When VSb2(101) [I4/mcm, No. 140] (10.5 Å slab) is calculated with r²SCAN, the work function is 4.23 eV.

When ordered Mg1.5Zn0.5In [P-62m, No. 189] is calculated with GGA-PBE, the atomic volume is 22.5 Å³/atom.

When a (010) thin film of CoFe (thickness ≈ 8 Å, indexed as {110} in the underlying cubic cell, Mn substituted for the outermost Fe) is calculated with optB86b-vdW, the work function is 5.01 eV.

We ran PET-OMAD-S (machine-learned potential) on Mo replacing W in WO3 [P4/nmm, No. 129] (doped at 1 in 8, biaxially strained by -1% in the (001) plane) and found that its energy of substitution is 0.92 eV.

We ran GGA-PBE on LiNiO2 [I4_1/amd, No. 141] and found that its lattice constant a is 4.005 Å and its c is 8.346 Å.

When In2GaAlO6 [R3, No. 146] is calculated with MACE-MPA-0 (machine-learned potential), the compression modulus is 168 GPa.

When the (100) surface of YAg2 [I4/mmm] (9.1 Å film) is calculated with PET-OMat-S (machine-learned potential), the γ_surf is 1.18 J m⁻².

When Al replacing Li in LiMg3Ag4 [Im-3m, No. 229] (site fraction 1/4) is calculated with SevenNet-0 (machine-learned potential), the energy of substitution is 0.34 eV.